DFT results

AgCuAu [I4mm], at 16 GPa; GGA-PBEsol; electronic DOS in a window of about ±0.2 eV centered on the Fermi energy 0.280 states/eV per atom; mean carrier speed at the Fermi energy 10.71 10⁵ m/s
cubic Sc2AgAl [F-43m, cubic]; AM05; electronic DOS in a window of about ±0.2 eV centered on the Fermi energy 1.377 states/eV per atom; mean carrier speed at the Fermi energy 1.548 10⁵ m/s
tetragonal IrCoNiSi6 [I4mm, tetragonal], under 6 GPa; optB88-vdW; electronic DOS in a window of about ±0.2 eV centered on the Fermi energy 0.294 states/eV per atom
Ni3Si5Sb [P3m1], on the lattice of Ni3Si5As; LDA; electronic DOS in a window of about ±0.2 eV centered on the Fermi energy 0.255 states/eV per atom